Computed values

Calculations on a neutral Ca vacancy defect (Vac<sub>Ca</sub>) in tetragonal Ca<sub>2</sub>Mg<sub>5</sub>As<sub>3</sub>N<sub>2</sub> in I4/mmm (24-atom cell) with DFT-r2SCAN yield a largest host-atom relaxation distance of 0.101 Å.
Calculations on a neutral O interstitial in Ta2W3Mo3 in Pmm2 (32-atom cell) with DFT-r2SCAN yield a largest host-atom relaxation distance of 0.326 Å.